Simulation summary

r2SCAN + a Boltzmann size-effect model gives Al2NiSc (Cmcm) (single-crystalline, specularity parameter p = 0, average over crystal orientations) (remark: not checked against measurements; its bulk resistivity comes from a calculation that missed its lab check) a 295 K resistivity of a 5 nm-thick film of 37.5 μΩ·cm, a 295 K resistivity of a 10 nm-thick film of 28.3 μΩ·cm, a 295 K resistivity of a 20 nm-thick film of 23.5 μΩ·cm and a 295 K resistivity of a 50 nm-thick film of 20.7 μΩ·cm.
r2SCAN + a Boltzmann size-effect model predicts that CaNi2Si2 (I4/mmm) (averaged over orientations, single crystal with fully diffuse surfaces) (remark: not checked against measurements; its bulk resistivity comes from a calculation that missed its lab check) has a 295 K resistivity of a 5 nm-thick film of 22.3 μΩ·cm, a 295 K resistivity of a 10 nm-thick film of 17.7 μΩ·cm, a 295 K resistivity of a 20 nm-thick film of 15.2 μΩ·cm and a 295 K resistivity of a 50 nm-thick film of 13.8 μΩ·cm.
PBEsol + a Boltzmann size-effect model gives Hf2PbC MAX phase (single-crystalline, specularity parameter p = 0, average over crystal orientations) (remark: not checked against measurements; its bulk resistivity comes from a calculation that missed its lab check) a 295 K resistivity of a 5 nm-thick film of 41.9 μΩ·cm, a 295 K resistivity of a 10 nm-thick film of 32.2 μΩ·cm, a 295 K resistivity of a 20 nm-thick film of 27.1 μΩ·cm and a 295 K resistivity of a 50 nm-thick film of 24.1 μΩ·cm.
r2SCAN + a Boltzmann size-effect model predicts that RhBe (Pm-3m) ((111) top surface, current in that plane and perpendicular to [10-1], single crystal with fully diffuse surfaces) (remark: not checked against measurements; its bulk resistivity comes from a calculation that missed its lab check) has a 295 K resistivity of a 5 nm-thick film of 11.5 μΩ·cm, a 295 K resistivity of a 10 nm-thick film of 8.80 μΩ·cm and a 295 K resistivity of a 20 nm-thick film of 7.33 μΩ·cm.